Computed values

compound; space group; system; functional; remark; result
Mg2SnSiN4; Pm, #6; -; DFT-PBEsol; -; theoretical VBM–CBM gap 0.22 eV
ScGa2AlN4; P-42m, #111; Sn_Al defect, 1 in every 4 substituted; DFT-PBEsol; -; "a-axis length 4.624 angstrom; c lattice constant 4.568 angstrom; average distance from the dopant site to its 4 nearest neighbors 2.106 angstrom; change in cell volume per atom 3.160 %"
CsKAgSbCl6; F-43m, #216; -; PET-OMAD-S (machine-learned potential); doubtful: the cell and its end members may not have kept one structure; energy relative to the composition-weighted average of Cs2AgSbCl6 and K2AgSbCl6 in their Fm-3m forms 0.587 meV per atom
SnGeBi4Te8; Cm, #8; -; SevenNet-l3i5+D3(BJ) (machine-learned potential); -; volume per atom 32.3 Å³/atom
Cu3AgI4; P-43m; Zn substituting for Ag, 1 in 4; DFT-PBEsol; -; "a-axis length 6.110 angstrom; average distance from the dopant site to its 4 nearest neighbors 2.827 angstrom; change in cell volume per atom 0.680 %"
SnSb2Se2Te2; R3m, #160; atomically thin sheet, 1 monolayer; DFT (LDA); -; me* 0.11 m_0
Cd2SeTe; P-4m2; P substituting for Te, under -2.4% of biaxial strain in the (001) plane, 1 in 8; SCAN; doubtful: it includes the strain energy of another functional's geometry; ΔE_sub 1.40 eV
GeSb2SeTe3; R3m, #160; -; r2SCAN+rVV10; doubtful: it includes the strain energy of another functional's geometry; enthalpy of formation -0.14 eV per atom